DFT results

| Formula | System | Theory | Remark | d_min(S_ads–Si_surf) [angstrom] | Maximum S–Si bond distance to the substrate [angstrom] | Bond length between adsorbate S and surface Co [angstrom] | Vertical distance above the highest heavy atom of the adsorbate-free surface [angstrom] |
|---|---|---|---|---|---|---|---|
| bare CoSi2(111), ending in a Si-Co-Si trilayer | S atom (bonded to 2 Si and Co of the surface) of reacted COS (split into CO (on Co) and S (on Co and Si)), coverage 0.91 per nm² | r²SCAN+rVV10 | other products may be lower | 2.26 | 2.34 | 2.27 | 1.5 |